Relaxed structures from a DFT study of N at the Σ5 (310)[001] symmetric tilt grain boundary in bcc W

They can include metastable forms and reference structures, such as a clean host or a free molecule. Learned potentials proposed many of the starting structures, and made any amorphous part.

A periodic cell (NW130), relaxed in r2SCAN with the first 15 atoms held:
131
Lattice="7.9225 5.0106 0 -7.9225 5.0106 0 0 0 26.6772" pbc="T T T"
W -6.338 4.475 0
W -3.169 4.475 0
W 0 4.475 0
W 3.169 4.476 0
W 6.338 4.475 0
W 0.373 1.506 1.23
W -4.381 6.518 1.23
W -1.212 6.517 1.23
W 1.957 6.517 1.23
W 5.126 6.517 1.23
W -0.372 1.506 25.447
W -5.125 6.518 25.447
W -1.957 6.517 25.447
W 1.212 6.517 25.447
W 4.381 6.517 25.447
W -4.455 3.512 2.146
W -1.286 3.513 2.147
W 1.883 3.513 2.145
W 5.052 3.513 2.146
W 0.299 8.523 2.146
W -6.031 5.5 3.162
W -2.862 5.499 3.161
W 0.307 5.499 3.161
W 3.476 5.498 3.161
W 6.645 5.498 3.162
W -2.861 2.51 4.173
W 0.308 2.509 4.174
W 3.477 2.511 4.174
W -1.276 7.521 4.173
W 1.893 7.521 4.174
W -4.45 4.508 5.161
W -1.281 4.509 5.163
W 1.889 4.508 5.161
W 5.059 4.509 5.161
W 0.305 9.518 5.16
W -1.277 1.5 6.157
W 1.892 1.5 6.159
W -2.861 6.51 6.158
W 0.308 6.509 6.158
W 3.477 6.51 6.159
W -2.861 3.504 7.17
W 0.307 3.506 7.169
W 3.476 3.506 7.172
W -1.274 8.518 7.169
W 1.893 8.515 7.174
W 0.309 0.497 8.159
W -4.448 5.505 8.163
W -1.278 5.506 8.169
W 1.888 5.506 8.168
W 5.058 5.507 8.165
W -1.277 2.491 9.154
W 1.889 2.501 9.161
W -2.864 7.501 9.15
W 0.307 7.5 9.155
W 3.477 7.504 9.156
W -6.027 4.514 10.181
W -2.855 4.51 10.171
W 0.308 4.512 10.175
W 3.466 4.517 10.17
W 6.646 4.512 10.167
W -4.46 6.477 11.138
W 0.291 1.483 11.165
W -1.3 6.5 11.19
W 1.876 6.493 11.188
W 5.051 6.51 11.184
W -4.377 3.496 12.102
W -1.197 3.496 12.117
W 5.148 3.548 12.064
W 0.369 8.501 12.094
W 1.976 3.472 12.158
W 0.009 5.549 13.328
W 6.328 5.549 13.349
W -3.115 5.587 13.3
W 3.168 5.579 13.339
N -4.754 6.97 13.339
W -6.392 5.588 13.376
W 4.362 3.471 14.518
W -5.133 3.496 14.574
W -1.956 3.49 14.583
W 1.19 3.548 14.613
W -0.389 8.507 14.56
W -0.288 1.491 15.486
W -5.05 6.478 15.539
W -1.878 6.494 15.511
W 1.283 6.511 15.493
W 4.459 6.493 15.489
W -6.653 4.511 16.506
W -3.482 4.515 16.496
W -0.31 4.513 16.509
W 2.87 4.517 16.508
W 6.029 4.513 16.502
W -1.892 2.491 17.523
W 1.279 2.491 17.527
W -3.474 7.512 17.515
W -0.308 7.502 17.524
W 2.861 7.504 17.521
W -0.309 0.495 18.507
W -5.062 5.505 18.515
W -1.896 5.509 18.518
W 1.277 5.508 18.512
W 4.447 5.506 18.509
W -3.479 3.505 19.502
W -0.311 3.508 19.507
W 2.862 3.506 19.506
W -1.892 8.518 19.508
W 1.276 8.516 19.507
W -1.893 1.499 20.52
W 1.276 1.5 20.519
W -3.477 6.51 20.517
W -0.309 6.51 20.52
W 2.86 6.51 20.518
W -5.06 4.507 21.516
W -1.892 4.507 21.516
W 1.277 4.508 21.516
W 4.446 4.508 21.516
W -0.307 9.519 21.514
W -3.48 2.509 22.503
W -0.311 2.509 22.505
W 2.858 2.51 22.504
W -1.895 7.52 22.504
W 1.274 7.52 22.505
W -6.645 5.499 23.516
W -3.477 5.5 23.516
W -0.307 5.499 23.516
W 2.861 5.5 23.515
W 6.031 5.499 23.516
W -5.055 3.513 24.532
W -1.885 3.513 24.532
W 1.283 3.513 24.532
W 4.452 3.513 24.532
W -0.302 8.524 24.531

A periodic cell (NW130), relaxed in r2SCAN with the first 15 atoms held:
131
Lattice="7.9225 5.0106 0 -7.9225 5.0106 0 0 0 26.6772" pbc="T T T"
W -6.338 4.475 0
W -3.169 4.475 0
W 0 4.475 0
W 3.169 4.476 0
W 6.338 4.475 0
W 0.373 1.506 1.23
W -4.381 6.518 1.23
W -1.212 6.517 1.23
W 1.957 6.517 1.23
W 5.126 6.517 1.23
W -0.372 1.506 25.447
W -5.125 6.518 25.447
W -1.957 6.517 25.447
W 1.212 6.517 25.447
W 4.381 6.517 25.447
W -4.47 3.511 2.138
W -1.301 3.512 2.139
W 1.868 3.511 2.137
W 5.037 3.511 2.139
W 0.283 8.522 2.139
W -6.053 5.494 3.154
W -2.885 5.495 3.154
W 0.284 5.495 3.153
W 3.454 5.495 3.154
W 6.623 5.495 3.154
W -2.894 2.505 4.165
W 0.275 2.505 4.162
W 3.443 2.505 4.163
W -1.311 7.517 4.164
W 1.859 7.516 4.164
W -4.49 4.501 5.15
W -1.322 4.504 5.15
W 1.847 4.502 5.146
W 5.017 4.501 5.15
W 0.263 9.511 5.151
W -1.326 1.492 6.144
W 1.841 1.49 6.143
W -2.914 6.502 6.146
W 0.254 6.504 6.142
W 3.428 6.504 6.142
W 0.246 3.495 7.149
W -2.919 3.497 7.156
W 3.419 3.495 7.151
W -1.335 8.508 7.158
W 1.834 8.507 7.157
W -4.516 5.493 8.15
W 1.817 5.502 8.133
W 5 5.498 8.15
W 0.237 0.482 8.156
W -1.353 5.502 8.154
W -1.353 2.475 9.137
W 1.807 2.476 9.118
W -2.936 7.494 9.142
W 0.224 7.497 9.139
W 3.407 7.495 9.139
W -6.123 4.493 10.15
W 0.2 4.522 10.113
W 3.394 4.516 10.097
W -2.941 4.503 10.156
W 6.558 4.492 10.175
W -4.559 6.447 11.143
W 1.786 6.489 11.133
W 0.203 1.457 11.17
W -1.388 6.509 11.206
W 4.976 6.485 11.18
W 1.794 3.483 11.945
W -4.481 3.482 12.081
W -1.289 3.488 12.074
W 4.889 3.456 12.086
W 0.278 8.487 12.103
N 3.166 3.802 13.339
W -6.333 5.522 13.322
W 0.006 5.511 13.33
W 6.326 5.509 13.346
W 3.167 5.805 13.338
W -3.179 5.522 13.355
W -5.032 3.481 14.595
W -1.867 3.477 14.574
W 1.443 3.456 14.591
W -0.299 8.499 14.604
W 4.538 3.484 14.732
W -0.203 1.499 15.469
W -4.955 6.448 15.533
W -1.795 6.468 15.506
W 1.355 6.486 15.496
W 4.546 6.49 15.543
W -6.571 4.504 16.521
W -3.389 4.495 16.527
W -0.225 4.493 16.503
W 2.939 4.517 16.579
W 6.132 4.522 16.564
W -1.812 2.487 17.538
W 1.347 2.483 17.535
W -0.235 7.487 17.541
W 2.928 7.497 17.538
W -3.396 7.488 17.559
W -0.235 0.492 18.523
W -4.995 5.493 18.527
W -1.827 5.493 18.521
W 1.334 5.499 18.527
W 4.516 5.502 18.544
W -3.421 3.497 19.52
W -0.252 3.498 19.518
W 2.916 3.495 19.526
W -1.833 8.506 19.528
W 1.332 8.508 19.52
W -1.842 1.492 20.536
W 1.327 1.492 20.532
W -3.428 6.501 20.534
W -0.261 6.502 20.532
W 2.908 6.503 20.535
W -5.021 4.501 21.527
W -1.851 4.5 21.526
W 1.317 4.501 21.527
W 4.487 4.501 21.531
W -0.266 9.513 21.527
W -3.447 2.505 22.513
W -0.277 2.505 22.514
W 2.892 2.504 22.514
W -1.863 7.515 22.515
W 1.306 7.515 22.513
W -6.625 5.494 23.523
W -3.456 5.494 23.523
W -0.286 5.494 23.523
W 2.882 5.495 23.523
W 6.051 5.495 23.524
W -5.04 3.51 24.54
W -1.871 3.511 24.539
W 1.298 3.511 24.538
W 4.467 3.51 24.541
W -0.287 8.521 24.539

A periodic cell (NW130), relaxed in r2SCAN with the first 15 atoms held:
131
Lattice="7.9225 5.0106 0 -7.9225 5.0106 0 0 0 26.6772" pbc="T T T"
W -6.338 4.475 0
W -3.169 4.475 0
W 0 4.475 0
W 3.169 4.476 0
W 6.338 4.475 0
W 0.373 1.506 1.23
W -4.381 6.518 1.23
W -1.212 6.517 1.23
W 1.957 6.517 1.23
W 5.126 6.517 1.23
W -0.372 1.506 25.447
W -5.125 6.518 25.447
W -1.957 6.517 25.447
W 1.212 6.517 25.447
W 4.381 6.517 25.447
W -4.455 3.512 2.145
W -1.287 3.512 2.146
W 1.882 3.513 2.145
W 5.051 3.512 2.146
W 0.298 8.523 2.147
W -6.033 5.498 3.161
W -2.864 5.498 3.161
W 0.305 5.498 3.162
W 3.475 5.499 3.162
W 6.644 5.499 3.161
W -2.863 2.51 4.174
W 0.306 2.509 4.173
W 3.475 2.51 4.174
W -1.279 7.52 4.173
W 1.89 7.519 4.174
W -4.452 4.507 5.161
W -1.282 4.508 5.161
W 1.887 4.506 5.16
W 5.055 4.507 5.161
W 0.301 9.519 5.163
W -1.279 1.499 6.158
W 1.89 1.497 6.158
W -2.864 6.509 6.159
W 0.305 6.51 6.157
W 3.474 6.51 6.159
W -2.865 3.505 7.171
W 0.308 3.506 7.169
W 3.475 3.503 7.174
W -1.279 8.514 7.17
W 1.888 8.515 7.169
W 0.303 0.494 8.169
W -4.453 5.504 8.168
W -1.283 5.505 8.165
W 1.89 5.507 8.159
W 5.056 5.503 8.162
W -1.283 2.489 9.15
W 1.888 2.488 9.155
W -2.865 7.503 9.156
W 0.304 7.5 9.154
W 3.47 7.51 9.161
W -6.034 4.511 10.175
W -2.875 4.515 10.17
W 0.305 4.51 10.168
W 3.476 4.512 10.181
W 6.648 4.508 10.171
W 5.044 6.475 11.137
W 0.281 1.488 11.19
W -4.465 6.491 11.188
W -1.29 6.508 11.184
W 1.873 6.492 11.165
W -1.195 3.545 12.065
W 1.951 3.488 12.095
W 5.127 3.494 12.102
W 0.384 8.505 12.117
W -4.366 3.47 12.156
W -6.331 5.546 13.328
W -0.01 5.546 13.348
W -3.171 5.579 13.339
W 6.388 5.584 13.301
N 4.754 6.971 13.336
W 3.118 5.584 13.374
W -1.974 3.471 14.521
W -5.145 3.547 14.613
W 1.198 3.495 14.56
W 4.377 3.493 14.575
W -0.371 8.499 14.582
W -0.293 1.483 15.51
W -5.053 6.509 15.493
W -1.878 6.492 15.489
W 1.298 6.5 15.485
W 4.458 6.477 15.538
W -6.646 4.511 16.508
W -3.466 4.516 16.508
W -0.307 4.512 16.502
W 2.856 4.51 16.506
W 6.028 4.513 16.496
W -1.887 2.5 17.515
W 1.279 2.491 17.524
W -3.475 7.503 17.521
W -0.305 7.5 17.523
W 2.866 7.501 17.527
W -0.309 0.498 18.518
W -5.059 5.507 18.512
W -1.888 5.505 18.509
W 1.277 5.505 18.507
W 4.447 5.504 18.514
W -3.474 3.506 19.506
W -0.306 3.506 19.508
W 2.862 3.505 19.507
W -1.892 8.515 19.502
W 1.275 8.518 19.507
W -1.891 1.499 20.518
W 1.278 1.499 20.52
W -3.476 6.509 20.518
W -0.307 6.509 20.52
W 2.862 6.51 20.519
W -5.06 4.508 21.516
W -1.89 4.507 21.516
W 1.279 4.508 21.514
W 4.449 4.507 21.516
W -0.306 9.517 21.516
W -3.478 2.51 22.504
W -0.309 2.509 22.504
W 2.86 2.509 22.505
W -1.894 7.52 22.503
W 1.275 7.52 22.505
W -6.644 5.499 23.516
W -3.476 5.499 23.515
W -0.306 5.498 23.516
W 2.862 5.499 23.516
W 6.031 5.5 23.516
W -5.054 3.513 24.532
W -1.885 3.513 24.532
W 1.283 3.513 24.531
W 4.453 3.513 24.532
W -0.3 8.524 24.532

A periodic cell (NW130), relaxed in r2SCAN with the first 15 atoms held:
131
Lattice="7.9225 5.0106 0 -7.9225 5.0106 0 0 0 26.6772" pbc="T T T"
W -6.338 4.475 0
W -3.169 4.475 0
W 0 4.475 0
W 3.169 4.476 0
W 6.338 4.475 0
W 0.373 1.506 1.23
W -4.381 6.518 1.23
W -1.212 6.517 1.23
W 1.957 6.517 1.23
W 5.126 6.517 1.23
W -0.372 1.506 25.447
W -5.125 6.518 25.447
W -1.957 6.517 25.447
W 1.212 6.517 25.447
W 4.381 6.517 25.447
W -4.469 3.524 2.144
W -1.299 3.523 2.141
W 1.87 3.523 2.143
W 5.039 3.523 2.142
W 0.286 8.534 2.144
W -6.049 5.517 3.161
W -2.88 5.516 3.159
W 0.289 5.515 3.158
W 3.459 5.516 3.159
W 6.628 5.516 3.158
W -2.888 2.536 4.167
W 0.283 2.536 4.167
W 3.45 2.535 4.166
W -1.303 7.546 4.168
W 1.866 7.547 4.167
W -4.483 4.542 5.161
W -1.314 4.539 5.154
W 1.858 4.54 5.154
W 5.027 4.539 5.155
W 0.272 9.55 5.158
W -1.315 1.537 6.147
W 0.267 6.548 6.146
W 3.441 6.551 6.147
W 1.853 1.538 6.155
W -2.902 6.548 6.151
W -2.906 3.55 7.159
W 0.263 3.545 7.156
W 3.435 3.547 7.159
W -1.323 8.559 7.161
W 1.848 8.561 7.164
W 1.841 5.567 8.146
W 0.254 0.545 8.167
W -4.503 5.561 8.178
W -1.346 5.56 8.151
W 5.021 5.558 8.151
W -1.34 2.541 9.133
W 1.837 2.562 9.147
W 0.244 7.555 9.139
W 3.428 7.559 9.145
W -2.919 7.545 9.155
W 0.208 4.595 10.098
W 3.447 4.587 10.116
W -6.093 4.559 10.156
W -2.932 4.563 10.165
W 6.579 4.555 10.159
W 0.248 1.538 11.174
W -1.372 6.55 11.199
W 1.832 6.608 11.159
W 5.017 6.55 11.196
W -4.566 6.567 11.257
W 1.823 3.849 11.971
W -4.456 3.542 12.102
W 5.039 3.545 12.109
W -1.307 3.56 12.065
W 0.255 8.541 12.07
N 1.721 2.037 12.613
W -0.007 5.527 13.339
W 6.341 5.521 13.337
W -3.162 5.508 13.368
W 3.209 5.557 13.376
W -6.387 5.381 13.538
W -5.009 3.381 14.624
W -1.879 3.433 14.565
W 1.36 3.355 14.558
W 4.462 3.454 14.605
W -0.325 8.428 14.59
W -0.24 1.426 15.52
W -1.827 6.439 15.504
W 1.341 6.429 15.498
W 4.524 6.446 15.528
W -4.965 6.419 15.564
W -6.589 4.434 16.533
W -0.235 4.446 16.484
W -3.403 4.45 16.531
W 2.912 4.453 16.51
W 6.088 4.456 16.528
W -1.832 2.445 17.536
W 1.332 2.439 17.529
W -0.256 7.444 17.534
W 2.913 7.445 17.543
W -3.417 7.457 17.544
W -0.257 0.447 18.521
W -5.012 5.454 18.525
W -1.839 5.459 18.519
W 1.324 5.455 18.512
W 4.495 5.46 18.524
W -3.434 3.464 19.518
W -0.266 3.466 19.512
W 2.901 3.463 19.514
W -1.85 8.475 19.518
W 1.317 8.471 19.521
W -1.856 1.463 20.528
W 1.312 1.463 20.527
W -3.44 6.474 20.529
W -0.272 6.472 20.526
W 2.895 6.472 20.528
W -5.031 4.478 21.525
W -1.861 4.477 21.522
W 1.307 4.478 21.521
W 4.475 4.478 21.525
W -0.278 9.489 21.524
W -3.455 2.486 22.509
W -0.286 2.486 22.509
W 2.882 2.487 22.509
W -1.871 7.496 22.509
W 1.298 7.496 22.511
W -6.63 5.483 23.521
W -3.461 5.482 23.522
W -0.292 5.482 23.521
W 2.877 5.483 23.522
W 6.046 5.482 23.521
W -5.045 3.504 24.537
W -1.876 3.504 24.537
W 1.293 3.504 24.536
W 4.462 3.504 24.538
W -0.292 8.515 24.537

A periodic cell (NW130), relaxed in r2SCAN with the first 15 atoms held:
131
Lattice="7.9225 5.0106 0 -7.9225 5.0106 0 0 0 26.6772" pbc="T T T"
W -6.338 4.475 0
W -3.169 4.475 0
W 0 4.475 0
W 3.169 4.476 0
W 6.338 4.475 0
W 0.373 1.506 1.23
W -4.381 6.518 1.23
W -1.212 6.517 1.23
W 1.957 6.517 1.23
W 5.126 6.517 1.23
W -0.372 1.506 25.447
W -5.125 6.518 25.447
W -1.957 6.517 25.447
W 1.212 6.517 25.447
W 4.381 6.517 25.447
W -4.459 3.513 2.145
W -1.29 3.513 2.144
W 1.88 3.513 2.143
W 5.048 3.513 2.144
W 0.295 8.523 2.143
W -6.036 5.5 3.158
W -2.868 5.5 3.158
W 0.301 5.499 3.159
W 3.47 5.499 3.159
W 6.639 5.499 3.159
W -2.869 2.512 4.17
W 0.3 2.511 4.17
W 3.469 2.511 4.172
W -1.285 7.521 4.17
W 1.884 7.522 4.17
W -4.458 4.51 5.159
W -1.289 4.509 5.158
W 1.879 4.51 5.158
W 5.047 4.51 5.157
W 0.295 9.519 5.156
W -1.288 1.501 6.152
W 1.882 1.502 6.153
W -2.873 6.512 6.154
W 0.295 6.51 6.153
W 3.464 6.511 6.155
W -2.876 3.507 7.164
W 0.295 3.507 7.163
W 3.462 3.505 7.168
W -1.292 8.516 7.161
W 1.88 8.516 7.166
W 0.286 0.494 8.151
W -4.463 5.505 8.168
W -1.293 5.507 8.161
W 1.877 5.506 8.163
W 5.039 5.507 8.16
W -1.298 2.499 9.138
W 0.294 7.503 9.137
W 1.884 2.49 9.153
W -2.89 7.5 9.153
W 3.46 7.506 9.151
W 6.61 4.515 10.147
W -6.056 4.509 10.154
W -2.861 4.515 10.166
W 0.297 4.512 10.161
W 3.449 4.521 10.168
W 0.255 1.486 11.134
W -4.489 6.484 11.193
W -1.282 6.515 11.156
W 1.871 6.518 11.184
W 5.02 6.517 11.183
W -4.397 3.522 12.088
W -1.214 3.478 12.108
W 1.923 3.5 12.101
W 5.076 3.499 12.093
W 0.298 8.514 12.066
N -4.757 5.415 13.342
W -2.821 5.631 13.271
W 0.087 5.566 13.323
W 3.168 5.552 13.339
W -6.692 5.632 13.407
W 6.247 5.567 13.354
W -5.112 3.523 14.588
W -1.885 3.503 14.612
W 1.26 3.501 14.584
W 4.415 3.501 14.576
W -0.371 8.49 14.57
W -0.306 1.506 15.52
W -5.02 6.484 15.48
W -1.842 6.498 15.542
W 1.315 6.517 15.494
W 4.464 6.519 15.492
W -6.647 4.516 16.512
W -3.452 4.51 16.523
W -0.272 4.516 16.53
W 2.888 4.521 16.509
W 6.04 4.514 16.516
W -1.878 2.493 17.54
W 1.306 2.491 17.523
W -3.469 7.501 17.523
W -0.287 7.51 17.539
W 2.877 7.506 17.526
W -0.293 0.497 18.515
W -5.045 5.505 18.508
W -1.873 5.505 18.525
W 1.297 5.508 18.517
W 4.459 5.507 18.513
W -3.465 3.507 19.511
W -0.293 3.506 19.515
W 2.876 3.505 19.508
W -1.88 8.518 19.514
W 1.291 8.518 19.513
W -1.88 1.499 20.524
W 1.288 1.501 20.522
W -3.467 6.512 20.524
W -0.296 6.511 20.525
W 2.873 6.511 20.522
W -5.051 4.509 21.518
W -1.881 4.507 21.521
W 1.288 4.509 21.52
W 4.456 4.509 21.519
W -0.298 9.519 21.518
W -3.471 2.511 22.507
W -0.301 2.509 22.507
W 2.868 2.51 22.505
W -1.886 7.52 22.507
W 1.283 7.521 22.508
W -6.639 5.499 23.518
W -3.472 5.5 23.519
W -0.302 5.499 23.518
W 2.867 5.499 23.517
W 6.036 5.499 23.517
W -5.051 3.513 24.534
W -1.882 3.513 24.535
W 1.287 3.513 24.534
W 4.456 3.513 24.534
W -0.297 8.524 24.533

A periodic cell (NW130), relaxed in r2SCAN with the first 15 atoms held:
131
Lattice="7.9225 5.0106 0 -7.9225 5.0106 0 0 0 26.6772" pbc="T T T"
W -6.338 4.475 0
W -3.169 4.475 0
W 0 4.475 0
W 3.169 4.476 0
W 6.338 4.475 0
W 0.373 1.506 1.23
W -4.381 6.518 1.23
W -1.212 6.517 1.23
W 1.957 6.517 1.23
W 5.126 6.517 1.23
W -0.372 1.506 25.447
W -5.125 6.518 25.447
W -1.957 6.517 25.447
W 1.212 6.517 25.447
W 4.381 6.517 25.447
W -4.458 3.507 2.137
W -1.288 3.507 2.139
W 1.88 3.507 2.142
W 5.049 3.506 2.138
W 0.295 8.517 2.138
W -6.036 5.489 3.152
W -2.867 5.489 3.153
W 0.302 5.487 3.154
W 3.472 5.487 3.154
W 6.639 5.489 3.151
W -2.867 2.495 4.164
W 0.3 2.496 4.164
W 3.471 2.497 4.165
W -1.284 7.506 4.164
W 1.886 7.502 4.154
W -4.455 4.488 5.144
W 5.048 4.489 5.15
W 0.293 9.5 5.145
W -1.288 4.49 5.15
W 1.881 4.489 5.153
W -1.292 1.481 6.141
W 1.883 1.48 6.139
W -2.867 6.492 6.145
W 0.296 6.483 6.145
W 3.468 6.482 6.146
W 1.88 8.472 7.109
W -2.869 3.478 7.153
W 0.294 3.481 7.162
W 3.468 3.481 7.165
W -1.293 8.489 7.155
W 0.276 0.473 8.126
W -4.445 5.486 8.127
W -1.295 5.471 8.16
W 1.876 5.469 8.16
W 5.045 5.472 8.16
W 1.877 2.468 9.143
W 0.273 7.451 9.132
W 3.475 7.456 9.134
W -1.293 2.465 9.155
W -2.882 7.475 9.163
W -6.05 4.405 9.925
W -2.875 4.489 10.158
W 0.29 4.483 10.175
W 3.465 4.484 10.177
W 6.63 4.485 10.161
W 0.296 1.459 11.152
W -4.495 6.46 11.191
W -1.315 6.485 11.195
W 1.859 6.477 11.173
W 5.028 6.493 11.191
N -6.061 5.024 11.814
W -4.421 3.549 12.13
W -1.231 3.472 12.113
W 1.935 3.496 12.137
W 5.113 3.498 12.119
W 0.391 8.532 12.072
W -0.005 5.553 13.334
W -3.149 5.573 13.384
W 3.17 5.561 13.353
W 6.315 5.584 13.364
W -6.488 5.727 13.645
W -5.08 3.546 14.625
W -1.932 3.539 14.593
W 1.24 3.549 14.612
W 4.404 3.532 14.592
W -0.336 8.55 14.57
W -1.861 6.543 15.512
W 4.461 6.542 15.505
W 1.295 6.551 15.495
W -0.306 1.553 15.552
W -5.018 6.563 15.588
W 6.041 4.548 16.527
W -3.454 4.552 16.537
W -0.295 4.56 16.533
W 2.879 4.563 16.535
W -6.636 4.555 16.551
W -1.888 2.53 17.55
W -0.293 7.541 17.533
W 2.872 7.541 17.54
W 1.288 2.538 17.562
W -3.452 7.545 17.553
W -0.3 0.529 18.534
W -5.048 5.538 18.541
W -1.876 5.538 18.53
W 1.289 5.543 18.523
W 4.456 5.539 18.524
W -3.469 3.533 19.524
W -0.301 3.537 19.528
W 2.872 3.537 19.528
W -1.881 8.543 19.523
W 1.285 8.542 19.527
W -1.884 1.521 20.536
W 1.284 1.523 20.537
W -3.468 6.533 20.538
W -0.3 6.535 20.534
W 2.869 6.534 20.534
W -5.054 4.527 21.531
W -1.885 4.527 21.53
W 1.285 4.528 21.527
W 4.455 4.528 21.528
W -0.299 9.539 21.53
W -3.474 2.526 22.515
W -0.304 2.526 22.516
W 2.866 2.525 22.515
W -1.887 7.536 22.515
W 1.281 7.535 22.516
W -6.642 5.509 23.524
W -3.472 5.509 23.525
W -0.304 5.509 23.523
W 2.865 5.508 23.523
W 6.034 5.508 23.524
W -5.05 3.518 24.538
W -1.882 3.518 24.54
W 1.287 3.519 24.539
W 4.457 3.519 24.539
W -0.297 8.528 24.539

A periodic cell (NW129), relaxed in r2SCAN with the first 15 atoms held:
130
Lattice="7.9225 5.0106 0 -7.9225 5.0106 0 0 0 26.6772" pbc="T T T"
W -6.338 4.475 0
W -3.169 4.475 0
W 0 4.475 0
W 3.169 4.476 0
W 6.338 4.475 0
W 0.373 1.506 1.23
W -4.381 6.518 1.23
W -1.212 6.517 1.23
W 1.957 6.517 1.23
W 5.126 6.517 1.23
W -0.372 1.506 25.447
W -5.125 6.518 25.447
W -1.957 6.517 25.447
W 1.212 6.517 25.447
W 4.381 6.517 25.447
W -1.291 3.509 2.149
W 5.045 3.509 2.147
W 0.293 8.52 2.147
W -4.46 3.511 2.151
W 1.877 3.512 2.152
W -6.042 5.495 3.169
W -2.873 5.491 3.163
W 0.296 5.492 3.163
W 3.465 5.494 3.169
W 6.634 5.492 3.163
W -2.875 2.499 4.181
W 0.288 2.5 4.181
W 3.459 2.5 4.178
W -1.293 7.513 4.182
W 1.878 7.511 4.177
W -4.473 4.494 5.173
W -1.301 4.498 5.164
W 1.872 4.495 5.172
W 5.038 4.493 5.16
W 0.284 9.504 5.161
W -1.302 1.48 6.162
W 1.863 1.483 6.172
W -2.889 6.497 6.158
W 0.281 6.496 6.158
W 3.454 6.494 6.17
W -2.89 3.497 7.17
W 0.274 3.496 7.173
W 3.449 3.49 7.178
W -1.308 8.506 7.198
W 1.858 8.501 7.177
W 0.27 0.469 8.171
W -4.472 5.498 8.177
W -1.313 5.492 8.178
W 1.839 5.504 8.175
W 5.031 5.479 8.17
W -1.316 2.47 9.132
W 1.843 2.471 9.157
W -2.889 7.491 9.165
W 0.26 7.489 9.165
W 3.444 7.482 9.155
W 3.411 4.504 10.137
W -6.064 4.497 10.15
W -2.904 4.485 10.18
W 0.27 4.485 10.181
W 0.174 1.403 11.147
W 5.068 6.436 11.121
W -4.513 6.495 11.196
W -1.34 6.471 11.174
W 1.823 6.518 11.201
N 6.579 4.989 11.543
W 5.143 3.586 11.924
W 0.142 8.637 12.006
W -4.425 3.464 12.097
W -1.25 3.47 12.112
W 1.92 3.486 12.097
W -3.16 5.527 13.311
W 0.014 5.547 13.333
W -6.341 5.559 13.342
W 3.172 5.567 13.312
W 6.295 5.639 13.541
W 4.459 3.515 14.467
W -5.067 3.516 14.567
W -1.904 3.531 14.588
W 1.263 3.52 14.57
W -0.278 8.519 14.56
W -0.238 1.529 15.536
W -4.999 6.531 15.463
W -1.838 6.533 15.462
W 1.33 6.519 15.481
W 4.492 6.53 15.492
W -6.593 4.539 16.502
W -3.436 4.544 16.501
W -0.262 4.544 16.508
W 2.916 4.531 16.48
W 6.074 4.532 16.501
W -1.854 2.517 17.527
W 1.329 2.518 17.518
W -3.433 7.529 17.491
W -0.268 7.526 17.509
W 2.9 7.523 17.517
W -0.269 0.512 18.507
W -5.021 5.527 18.5
W -1.855 5.53 18.497
W 1.315 5.525 18.498
W 4.483 5.524 18.497
W -3.447 3.524 19.502
W -0.275 3.525 19.502
W 2.895 3.523 19.495
W -1.861 8.531 19.499
W 1.308 8.533 19.498
W -1.865 1.513 20.514
W 1.305 1.514 20.515
W -3.449 6.526 20.509
W -0.28 6.524 20.511
W 2.89 6.523 20.513
W -5.038 4.52 21.51
W -1.868 4.521 21.509
W 1.302 4.521 21.508
W 4.47 4.521 21.509
W -0.284 9.531 21.51
W -3.461 2.52 22.501
W -0.291 2.52 22.5
W 2.878 2.52 22.499
W -1.876 7.53 22.5
W 1.293 7.53 22.499
W -6.633 5.506 23.513
W -3.464 5.506 23.511
W -0.295 5.506 23.511
W 2.874 5.505 23.512
W 6.043 5.506 23.511
W -5.046 3.517 24.529
W -1.878 3.517 24.53
W 1.292 3.518 24.528
W 4.46 3.517 24.529
W -0.293 8.528 24.529
